Formula & Case & Functional & Minimum O-Ru internuclear distance [angstrom] & Bader charge on the oxygen solute [e] & Volume of the O solute's Voronoi cell [Å³] \\
\hline
interstitial O at the asymmetric 53° grain boundary (12 -10 -2 3)/(-4 -6 10 13) in hcp Ru & site ranked 3 of 161 by stability with a machine-learned interatomic potential (1 = most stable), 0.77 solute atoms/nm² & DFT-r2SCAN & 2.05 & -1.01 & 11.5 \\